Task: estimate the DD-PBE0 on HSE06 geometries result for the point defect S_O in β-Ga2O3 (charge +1, spin 1/2, on the O site with 3 Ga at a mean 1.91 Å, about C1 symmetry, nucleus: Ga with 3 O at 1.80 to 1.83 Å and 1 S at 2.22 Å, 2.22 Å from the atom with the most spin) (remark: this charge is never the stable one).
Answer: CQ(⁶⁹Ga) 30.6 MHz and Voronoi spin population of the atom 0.000 electrons

Q: What does PBEsol on HSE06 geometries give for a V_Ga-Sn_Ga pair in GaN (charge +1, spin 3/2, about Cs symmetry, nucleus: Ga with 4 N at 1.93 to 1.95 Å, 3.91 Å from the atom with the most spin) (remark: the ground state is unsure)?
A: The CQ(⁶⁹Ga) is 9.95 MHz and the Voronoi spin population of the atom is 0.001 electrons.

Q: What does r2SCAN on HSE06 geometries give for a S_C-Ga_Si pair in 4H-SiC (4H polytype, charge 0, spin 1/2, on the hexagonal site of C and the hexagonal site of Si, about C1 symmetry, nucleus: Ga with 3 C at 1.94 to 1.95 Å and 1 S at 2.28 Å, part of the defect, 3.63 Å from the atom with the most spin) (remark: may not be the lowest state of this charge; the cell is far too small for this state; sensitive to the k-mesh)?
A: The CQ(⁶⁹Ga) is 68.7 MHz and the Voronoi spin population of the atom is 0.000 electrons.